DFT results

r²SCAN predicts that MoO8WZr [No. 9] has a formation energy from the elements of -2.63 eV/atom.